DFT results

With optB86b-vdW, we obtain for the yttrium nickel boride Y2Ni6B (#225) a density of states within about 0.2 eV of the Fermi level of 0.692 states/eV per atom. With r2SCAN meta-GGA, we obtain for NbTi2Mo5 intermetallic (#139) (lattice parameters set to NbW2Mo5 values) a density of states within about 0.2 eV of the Fermi level of 1.058 states/eV per atom.